Computed values

- tetragonal La8Ge5I [I-4]: DFT (r2SCAN) (remark: the crystal is unstable) energy given off on taking up solid Mg 1.08 eV per Mg atom
- Cr3C(010) on TaRu(101): r²SCAN+rVV10 work of separation 5.46 J/m², shortest distance across 2.31 Å, contact potential -0.290 eV